Computed values

oxidation of the Ga–P bond in the GaP cluster model GaCl2(H2O)-PH2 by H2O2 in aqueous solution, 3 additional explicit water molecules, 1 M etchant, stepwise oxidation
functional: ωB97M-V/C-PCM//B3LYP-D4
remark: this method missed its lab check; B3LYP-D4 and ωB97M-V disagree, so the saddle may be misplaced; probably too high, as this functional overestimates saddles with a long O-O bond; the metal has fewer neighbors than in many solids, so may react far more easily than its film; the metal may hold too few waters; ωB97M-V's barriers on metals are below measured ones
ΔG‡ at 25 °C (maximum rise in G from the reactants or any prior minimum): 88.9 kJ mol⁻¹
base-10 logarithm of the per-bond Eyring rate in s⁻¹ at 25 °C and an etchant concentration of 1 mol L⁻¹: -2.8

F⁻-mediated splitting of NbO(OH)2-ONbO(OH)2 (Nb2O5 model cluster) at its Nb–O bond under aqueous conditions, 1 M etchant, 3 more waters treated explicitly, bond from the metal to the incoming group forms first
functional: r²SCAN-D4/SMD//B3LYP-D4
remark: this method missed its lab check; rough, as its top isn't a saddle; the metal has fewer neighbors than in many solids, so may react far more easily than its film; the metal may hold too few waters; ωB97M-V's barriers on metals are below measured ones; forms with a further bridge, which can be much lower, were left out
ΔG‡ at 25 °C (maximum rise in G from the reactants or any prior minimum): 41.3 kJ mol⁻¹
base-10 logarithm of the per-bond Eyring rate in s⁻¹ at 25 °C and an etchant concentration of 1 mol L⁻¹: 5.6

Si–C bond cleavage by aqueous HF2⁻ in the low-k organosilicate cluster model Si(OH)3-CH3, 4 additional explicit H₂O, etchant at 1 mol L⁻¹, associative reaction path
functional: ωB97M-V/C-PCM//B3LYP-D4
remark: this method missed its lab check
ΔG‡ at 25 °C (maximum rise in G from the reactants or any prior minimum): 152.8 kJ mol⁻¹
base-10 logarithm of the per-bond Eyring rate in s⁻¹ at 25 °C and an etchant concentration of 1 mol L⁻¹: -14.0

the aqueous cleavage of the Si-Si bond of Si(OH)F-Si on an edge of a ten-atom cage cut from silicon and capped with H, as on a (100) face (a cluster model of silicon) by HF with H3O⁺, 3 further explicit waters, etchant at 1 mol/L, its parts already together, a second alternative to the lowest path found, associative path
functional: ωB97M-V/C-PCM//B3LYP-D4
remark: this method missed its lab check
ΔG‡ at 25 °C (maximum rise in G from the reactants or any prior minimum): 110.4 kJ mol⁻¹

H3PO4 attack on a TaO(OH)2-OTaO(OH)2 cluster representing Ta2O5 with Ta–O bond rupture in aqueous medium, +1 explicit H₂O, etchant 1 mol/L, metal coordinates the incoming group first
functional: ωB97M-V/C-PCM//B3LYP-D4
remark: this method missed its lab check; the metal has fewer neighbors than in many solids, so may react far more easily than its film; the metal may hold too few waters; ωB97M-V's barriers on metals are below measured ones; forms with a further bridge, which can be much lower, were left out
ΔG‡ at 25 °C (maximum rise in G from the reactants or any prior minimum): 79.4 kJ mol⁻¹
base-10 logarithm of the per-bond Eyring rate in s⁻¹ at 25 °C and an etchant concentration of 1 mol L⁻¹: -1.1

OH⁻-driven scission of the Hf–O bond of Hf(OH)3–OZr(OH)3, a cluster model of doped or mixed HfO2, in aqueous solution, hydrolysis reaction, 3 additional explicit waters, etchant concentration 1 mol/L
functional: PBE0-D3(BJ)/SMD//B3LYP-D4
remark: this method missed its lab check; the metal has fewer neighbors than in many solids, so may react far more easily than its film; the metal may hold too few waters; ωB97M-V's barriers on metals are below measured ones; forms with a further bridge, which can be much lower, were left out
ΔG‡ at 25 °C (maximum rise in G from the reactants or any prior minimum): 53.9 kJ mol⁻¹
base-10 logarithm of the per-bond Eyring rate in s⁻¹ at 25 °C and an etchant concentration of 1 mol L⁻¹: 3.4

attack of HF2⁻, accompanied by NH4⁺, that cleaves the Ge–Si bond of GeH(SiH3)(OH)-SiH3 (a molecular model of SiGe) in water, 3 additional explicit water molecules, 1 M preassociated etchant, direct pathway without adduct formation
functional: ωB97M-V/SMD//B3LYP-D4
remark: this method missed its lab check; ωB97M-V's barriers for Ge and SiGe are far above those from measured etch rates
ΔG‡ at 25 °C (maximum rise in G from the reactants or any prior minimum): 143.9 kJ mol⁻¹
log10(k_Eyring/s⁻¹) per bond at 25 °C with 1 mol/L pre-associated etchant: -12.4

aqueous cleavage of the Ge-Ge bond of Ge(OH)-Ge at a corner of a ten-atom cage cut from germanium and capped with H, as on a (111) face (a cluster model of germanium) by water, 3 additional explicit water molecules, pure water, associative mechanism
functional: r²SCAN-D4/SMD//B3LYP-D4
remark: this method missed its lab check; ωB97M-V's barriers for Ge and SiGe are far above those from measured etch rates
ΔG‡ at 25 °C (maximum rise in G from the reactants or any prior minimum): 129.0 kJ mol⁻¹
log₁₀(k_TST/s⁻¹) per bond (pure H₂O, 25 °C): -9.8

Si–Si bond rupture on H₂O attack in aqueous medium (silicon represented by the cluster SiH(SiH3)2–SiH3), 6 additional explicit water molecules, pure water, associative mechanism
functional: r²SCAN-D4/SMD//B3LYP-D4
remark: this method missed its lab check
ΔG‡ at 25 °C (maximum rise in G from the reactants or any prior minimum): 133.5 kJ mol⁻¹
log₁₀(k_TST/s⁻¹) per bond (pure H₂O, 25 °C): -10.6

HF attack on a Cd(OH)(H2O)2-SH cluster representing CdS with Cd–S bond rupture in aqueous medium, 3 additional explicit H₂O, etchant at 1 mol L⁻¹, alternative pathway (direct, no adduct) rather than the lowest found
functional: PBE0-D3(BJ)/SMD//B3LYP-D4
remark: this method missed its lab check; the metal has fewer neighbors than in many solids, so may react far more easily than its film; the metal may hold too few waters; ωB97M-V's barriers on metals are below measured ones
ΔG‡ at 25 °C (maximum rise in G from the reactants or any prior minimum): 78.7 kJ mol⁻¹

Al–Sb bond cleavage in AlCl2(H2O)-SbH2 (a cluster model of AlSb) by OH⁻ in aqueous solution, hydrolysis reaction, 3 additional explicit waters, etchant concentration 1 mol/L
functional: r²SCAN-D4/SMD//B3LYP-D4
remark: this method missed its lab check; the metal has fewer neighbors than in many solids, so may react far more easily than its film; the metal may hold too few waters; ωB97M-V's barriers on metals are below measured ones
ΔG‡ at 25 °C (maximum rise in G from the reactants or any prior minimum): 21.4 kJ mol⁻¹
base-10 logarithm of the per-bond Eyring rate in s⁻¹ at 25 °C and an etchant concentration of 1 mol L⁻¹: 9.1

NH3-assisted hydrolysis of the Ge–Ge bond in the germanium cluster model Ge(GeH3)2(OH)-GeH3 in aqueous solution, 3 additional explicit H₂O, etchant at 1 mol L⁻¹, associative reaction path
functional: r²SCAN-D4/SMD//B3LYP-D4
remark: this method missed its lab check; ωB97M-V's barriers for Ge and SiGe are far above those from measured etch rates
ΔG‡ at 25 °C (maximum rise in G from the reactants or any prior minimum): 94.4 kJ mol⁻¹
base-10 logarithm of the per-bond Eyring rate in s⁻¹ at 25 °C and an etchant concentration of 1 mol L⁻¹: -3.7

the aqueous cleavage of the Ge-Ge bond of Ge(GeH3)3-GeH3 (a cluster model of germanium) by acid hydrolysis with H3O⁺, 3 further explicit waters, etchant at 1 mol/L, an alternative to the lowest path found, dissociative path
functional: ωB97M-V/C-PCM//B3LYP-D4
remark: this method missed its lab check; rough, as a constrained structure stands in for a saddle; ωB97M-V's barriers for Ge and SiGe are far above those from measured etch rates
ΔG‡ at 25 °C (maximum rise in G from the reactants or any prior minimum): 217.6 kJ mol⁻¹

the aqueous cleavage of the Si-N bond of SiF3-NHBH2 (a cluster model of SiBN) by HF, 3 further explicit waters, etchant at 1 mol/L, associative path
functional: PBE0-D3(BJ)/SMD//B3LYP-D4
remark: this method missed its lab check; ωB97M-V's Si-N barriers are far below those from measured etch rates
ΔG‡ at 25 °C (maximum rise in G from the reactants or any prior minimum): 42.7 kJ mol⁻¹
base-10 logarithm of the per-bond Eyring rate in s⁻¹ at 25 °C and an etchant concentration of 1 mol L⁻¹: 5.3

H3PO4-mediated aqueous cleavage of the Si-O bond, deposited-SiO2 cluster model Si(OH)3-OC(O)CH3, 3 additional explicit H₂O, etchant at 1 mol L⁻¹, associative reaction path
functional: r²SCAN-D4/SMD//B3LYP-D4
remark: this method missed its lab check
ΔG‡ at 25 °C (maximum rise in G from the reactants or any prior minimum): 29.1 kJ mol⁻¹
base-10 logarithm of the per-bond Eyring rate in s⁻¹ at 25 °C and an etchant concentration of 1 mol L⁻¹: 7.7

aqueous reaction of OH⁻ and N(CH3)4⁺ with Si(NHSiH3)(NH2)2-NHSiH3 (a model cluster for Si3N4) that breaks the Si–N bond, 3 more waters included explicitly, 1 mol dm⁻³ etchant with its components already associated, proceeds associatively, not by the lowest path found
functional: LC-ωPBE-D3(BJ)/SMD//B3LYP-D4
remark: this method missed its lab check; ωB97M-V's Si-N barriers are far below those from measured etch rates
ΔG‡ at 25 °C (maximum rise in G from the reactants or any prior minimum): 52.7 kJ mol⁻¹

the aqueous cleavage of the Si-N bond of SiF3-N(SiH3)2 (a cluster model of silicon nitride) by NH2OH (by its O), 3 further explicit waters, etchant at 1 mol/L, associative path
functional: r²SCAN-D4/SMD//B3LYP-D4
remark: this method missed its lab check; ωB97M-V's Si-N barriers are far below those from measured etch rates
Δ‡G at 25 °C (greatest increase from the reactants or any preceding local minimum, counting those off the path): 61.2 kJ mol⁻¹
base-10 logarithm of the per-bond Eyring rate in s⁻¹ at 25 °C and an etchant concentration of 1 mol L⁻¹: 2.1

the aqueous oxidation of the Si-P bond of SiH2(OH)-PH2 (a cluster model of phosphorus-doped silicon) by peracetic acid with HF, 3 further explicit waters, etchant at 1 mol/L, its parts already together, an alternative to the lowest path found, multistep oxidation
functional: PBE0-D3(BJ)/SMD//B3LYP-D4
remark: this method missed its lab check; the vibrations don't confirm a saddle
ΔG‡ at 25 °C (maximum rise in G from the reactants or any prior minimum): 68.2 kJ mol⁻¹

Si(OSiH3)2(NH2)-OSiH3 + OH⁻ reaction in water (Si–O cleavage, silicon oxynitride cluster model), 3 additional explicit H₂O, etchant at 1 mol L⁻¹, associative reaction path
functional: PBE0-D3(BJ)/SMD//B3LYP-D4
remark: this method missed its lab check; probably overstates the barrier, as another protonated group would leave first
Δ‡G at 25 °C (greatest increase from the reactants or any preceding local minimum, counting those off the path): 51.7 kJ mol⁻¹

the aqueous cleavage of the Si-H bond of SiF3-H by acid hydrolysis with H3O⁺, 3 further explicit waters, etchant at 1 mol/L, an alternative to the lowest path found, associative path
functional: LC-ωPBE-D3(BJ)/SMD//B3LYP-D4
remark: this method missed its lab check; probably too high, as the hydronium must stay beside the bond
ΔG‡ at 25 °C (maximum rise in G from the reactants or any prior minimum): 105.8 kJ mol⁻¹

attack of H3PO4 in water that splits the In–N bond of [In(OH)3–NH2]⁻ (an anionic cluster modeling InN in an alkaline environment), 1 M etchant, 3 more waters treated explicitly, bond from the metal to the incoming group forms first
functional: PBE0-D3(BJ)/SMD//B3LYP-D4
remark: this method missed its lab check; the metal has fewer neighbors than in many solids, so may react far more easily than its film; the metal may hold too few waters; ωB97M-V's barriers on metals are below measured ones
Δ‡G at 25 °C (greatest increase from the reactants or any preceding local minimum, counting those off the path): 51.0 kJ mol⁻¹
base-10 logarithm of the per-bond Eyring rate in s⁻¹ at 25 °C and an etchant concentration of 1 mol L⁻¹: 3.9

HF attack on a Sn(OH)3-OSn(OH)3 cluster representing SnO2 with Sn–O bond rupture in aqueous medium, 1 M etchant, 6 more waters treated explicitly, bond from the metal to the incoming group forms first
functional: ωB97M-V/C-PCM//B3LYP-D4
remark: this method missed its lab check; the vibrations don't confirm a saddle; the metal has fewer neighbors than in many solids, so may react far more easily than its film; the metal may hold too few waters; ωB97M-V's barriers on metals are below measured ones; forms with a further bridge, which can be much lower, were left out
ΔG‡ at 25 °C (maximum rise in G from the reactants or any prior minimum): 59.6 kJ mol⁻¹
base-10 logarithm of the per-bond Eyring rate in s⁻¹ at 25 °C and an etchant concentration of 1 mol L⁻¹: 2.4

the aqueous cleavage of the Ti-O bond of Ti(OH)3-OTi(OH)3 (a cluster model of TiO2) by H3PO4, 1 further explicit water, etchant at 1 mol/L, a path on which the metal first binds the new group
functional: ωB97M-V/SMD//B3LYP-D4
remark: this method missed its lab check; rough, as its top isn't a saddle; B3LYP-D4 and ωB97M-V disagree, so the saddle may be misplaced; the metal has fewer neighbors than in many solids, so may react far more easily than its film; the metal may hold too few waters; ωB97M-V's barriers on metals are below measured ones; forms with a further bridge, which can be much lower, were left out
ΔG‡ at 25 °C (maximum rise in G from the reactants or any prior minimum): 48.4 kJ mol⁻¹
base-10 logarithm of the per-bond Eyring rate in s⁻¹ at 25 °C and an etchant concentration of 1 mol L⁻¹: 4.3

H3O⁺-mediated hydrolytic rupture of the Mo–N bond of the oxidized molybdenum nitride surface model MoO2(OH)-NHMoO2OH in aqueous acid, hydrolysis reaction, 3 additional explicit waters, etchant concentration 1 mol/L
functional: PBE0-D3(BJ)/SMD//B3LYP-D4
remark: this method missed its lab check; the metal has fewer neighbors than in many solids, so may react far more easily than its film; the metal may hold too few waters; ωB97M-V's barriers on metals are below measured ones; forms with a further bridge, which can be much lower, were left out
ΔG‡ at 25 °C (maximum rise in G from the reactants or any prior minimum): 38.4 kJ mol⁻¹
base-10 logarithm of the per-bond Eyring rate in s⁻¹ at 25 °C and an etchant concentration of 1 mol L⁻¹: 6.1